{"compound": "NiSrN", "space_group": "P4_2/mmc", "method": "r2SCAN", "ΔHf [eV atom⁻¹]": -0.6}
{"compound": "La2O2(O2)", "space_group": "C2/m", "method": "HSE06", "ΔHf [eV atom⁻¹]": -3.0}
{"compound": "Sb3SiSe6", "space_group": "R3", "method": "r2SCAN", "ΔHf [eV atom⁻¹]": -0.2}
{"compound": "Sr6ScGaB6O18", "space_group": "R-3", "method": "r2SCANh", "ΔHf [eV atom⁻¹]": -3.1}
{"compound": "TlTmTe2", "space_group": "R-3m", "method": "r2SCAN", "ΔHf [eV atom⁻¹]": -1.2}
{"compound": "NiAuBi2", "space_group": "P-3m1", "method": "LDA", "ΔHf [eV atom⁻¹]": -0.1}
{"compound": "Mn3AlC", "space_group": "Pm-3m", "method": "r2SCAN", "ΔHf [eV atom⁻¹]": -0.2}
{"compound": "CoTaTi2", "space_group": "Fm-3m", "method": "r2SCAN+rVV10", "ΔHf [eV atom⁻¹]": 0.1}